Calculated properties

| compound | case | theory | remark | shortest edge of the pseudocubic cell [Å] | middle edge of the pseudocubic cell [Å] | longest edge of the pseudocubic cell [Å] |
|---|---|---|---|---|---|---|
| antipolar orthorhombic (Pbca) Hf0.5Zr0.5O2 with Be on 9.38% of the cation sites and compensating vacancies on 4.69% of the O sites | stress-free, one quasi-random Zr15Hf14Be3O61 cell | r²SCAN+rVV10 | not checked against measurements | 5.044 | 5.067 | 5.199 |
| tetragonal (P42/nmc) HfO2 co-doped with 6.25 at.% Al and 6.25 at.% Nb (cation basis) | in-plane lattice fixed to the polar phase's (001) plane at 0% biaxial strain, most stable orientation of this phase, one Hf28Al2Nb2O64 special quasirandom structure | PBEsol | not checked against measurements; the tetragonal cell is distorted, and is tetragonal only on average | 4.980 | 5.085 | 5.230 |
| tetragonal Hf0.5Zr0.5O2 (P42/nmc) with cation sites 12.5% occupied by P and 3.12% vacant as charge compensation | zero external stress, random alloy modelled by one Zr14Hf13P4O64 SQS | LDA | not checked against measurements; the tetragonal cell is distorted, and is tetragonal only on average | 4.986 | 4.993 | 5.196 |
| t-phase Hf0.5Zr0.5O2 (P42/nmc) with 6.25% Gd (cation-site basis) and 1.56% compensating O vacancies (O-site basis) | in-plane lattice fixed to the polar phase's (111) plane at -3% biaxial strain, most stable orientation of this phase, one Hf15Zr15Gd2O63 special quasirandom structure | LDA | not checked against measurements; the tetragonal cell is distorted, and is tetragonal only on average | 5.050 | 5.067 | 5.102 |
| P42/nmc tetragonal HfO2 containing 3.12% carbon on the metal sites | zero external stress, random alloy modelled by one Hf31CO64 SQS | HSE06 | not checked against measurements; the tetragonal cell is distorted, and is tetragonal only on average | 5.061 | 5.092 | 5.207 |
| t-phase Hf0.5Zr0.5O2 (P42/nmc) with 6.25% Al (cation-site basis) and 1.56% compensating O vacancies (O-site basis) | in-plane lattice fixed to the polar phase's (111) plane at 0% biaxial strain, most stable orientation of this phase, one Hf15Zr15Al2O63 special quasirandom structure | LDA | not checked against measurements; the tetragonal cell is distorted, and is tetragonal only on average | 5.018 | 5.026 | 5.120 |
| Ba-substituted Pbca HfO2 (antipolar orthorhombic), Ba/(all cations) = 3.12%, compensating O vacancy site fraction = 1.56% | in-plane lattice fixed to the polar phase's (111) plane at +3% biaxial strain, most stable orientation of this phase, one Hf31BaO63 special quasirandom structure | PBEsol | not checked against measurements | 5.086 | 5.131 | 5.306 |
| tetragonal (P42/nmc) ZrO2 co-doped with 3.12 at.% Al and 3.12 at.% Ta (cation basis) | zero external stress, random alloy modelled by one Zr30AlTaO64 SQS | r2SCAN | not checked against measurements | 5.083 | 5.083 | 5.244 |
| monoclinic P21/c ZrO2 with 6.25% cation-site La doping and 1.56% of O sites vacant for charge compensation | in-plane lattice fixed to the polar phase's (001) plane at +2% biaxial strain, most stable orientation of this phase, one Zr30La2O63 special quasirandom structure | LDA | not checked against measurements | 5.138 | 5.142 | 5.344 |
| monoclinic (P21/c) HfO2 with La on 12.5% of the cation sites and compensating vacancies on 3.12% of the O sites | clamped to the polar phase's (111) plane at +2% biaxial strain, in its own lowest orientation, one quasi-random Hf28La4O62 cell | LDA | not checked against measurements | 4.993 | 5.118 | 5.302 |
| monoclinic (P21/c) HfO2 with Ce on 6.25% of the cation sites | clamped to the polar phase's (001) plane at +2% biaxial strain, in its own lowest orientation, one quasi-random Hf30Ce2O64 cell | PBEsol | not checked against measurements | 5.143 | 5.146 | 5.352 |
| ZrO2:Gd,Ga (antipolar Pbca, Gd = 6.25% of cations, Ga = 6.25% of cations, compensating V_O = 3.12% of O sites) | zero external stress, random alloy modelled by one Zr28Gd2Ga2O62 SQS | r²SCAN+rVV10 | not checked against measurements | 5.067 | 5.117 | 5.215 |
| tetragonal (P42/nmc) ZrO2 co-doped with 3.12 at.% Sc and 3.12 at.% Ta (cation basis) | zero external stress, random alloy modelled by one Zr30ScTaO64 SQS | LDA | not checked against measurements | 5.026 | 5.027 | 5.108 |
| polar o-ZrO2 with 3.12% of the cations replaced by Sr and 1.56% of the O sites left vacant as compensation | in-plane lattice fixed to the polar phase's (001) plane at +1% biaxial strain, most stable orientation of this phase, one Zr31SrO63 special quasirandom structure | LDA | not checked against measurements | 4.994 | 5.071 | 5.275 |
| Zr-doped Pbcn HfO2 (50 cat.% Zr) | zero external stress, random alloy modelled by one Hf16Zr16O64 SQS | r²SCAN+rVV10 | - | 4.951 | 5.205 | 5.695 |
| monoclinic P21/c Hf0.75Zr0.25O2 with 6.25% cation-site Sc doping and 1.56% of O sites vacant for charge compensation | zero external stress, random alloy modelled by one Hf23Zr7Sc2O63 SQS | LDA | not checked against measurements | 5.064 | 5.141 | 5.222 |
| tetragonal P42/nmc phase of ZrO2 in which yttrium replaces 12.5% of the cations, filling consecutive cation planes normal to the polar phase's b axis one at a time, and 3.12% of the oxygen atoms are removed for charge balance | supercell of Zr28Y4O62, σij = 0 for all components | HSE06 | not checked against measurements; the tetragonal cell is distorted, and is tetragonal only on average | 5.129 | 5.130 | 5.170 |
| t-phase ZrO2 (P42/nmc) with 6.25% Sc (cation-site basis) and 1.56% compensating O vacancies (O-site basis) | in-plane lattice fixed to the polar phase's (111) plane at +1% biaxial strain, most stable orientation of this phase, one Zr30Sc2O63 special quasirandom structure | PBEsol | not checked against measurements | 5.086 | 5.090 | 5.186 |
| antipolar Pbca-HfO2 with 6.25% of the host cations replaced by indium and 6.25% by niobium | zero external stress, random alloy modelled by one Hf28In2Nb2O64 SQS | r²SCAN+rVV10 | not checked against measurements | 4.988 | 5.048 | 5.216 |
| Hf0.5Zr0.5O2 with the antipolar Pbca structure | in-plane lattice fixed to the polar phase's (111) plane at -1% biaxial strain, most stable orientation of this phase, one Hf16Zr16O64 special quasirandom structure | PBEsol | not checked against measurements | 4.997 | 5.041 | 5.215 |
| polar orthorhombic (Pca21) HfO2 with Al on 6.25% of the cation sites and compensating vacancies on 1.56% of the O sites | clamped to the polar phase's (111) plane at 0% biaxial strain, in its own lowest orientation, one quasi-random Hf30Al2O63 cell | r2SCAN | not checked against measurements | 5.009 | 5.038 | 5.250 |
| polar o-Hf0.5Zr0.5O2 with 6.25% of the cations replaced by Ga and 1.56% of the O sites left vacant as compensation | in-plane lattice fixed to the polar phase's (111) plane at -1% biaxial strain, most stable orientation of this phase, one Hf15Zr15Ga2O63 special quasirandom structure | LDA | not checked against measurements | 4.976 | 4.992 | 5.161 |
| antipolar orthorhombic (Pbca) ZrO2 with Ta on 3.12% of the cation sites and N on 1.56% of the anion sites | stress-free, one quasi-random Zr31TaO63N cell | LDA | not checked against measurements | 4.983 | 5.029 | 5.206 |
| monoclinic P21/c Hf0.5Zr0.5O2 with 6.25% cation-site Y doping and 1.56% of O sites vacant for charge compensation | in-plane lattice fixed to the polar phase's (111) plane at +3% biaxial strain, most stable orientation of this phase, one Hf15Zr15Y2O63 special quasirandom structure | r²SCAN+rVV10 | not checked against measurements | 5.009 | 5.165 | 5.347 |